We ran r²SCAN with HSE06 band edges on a Be-for-Al substitution (Be_Al) in cubic ordered Ga₀.₇₅Al₀.₂₅P (P-43m) (ordered phase of the alloy) (remark: this method missed its lab check) and found that its most positive stable charge state is 0.00 e and its lowest thermodynamically stable charge state is -1 e.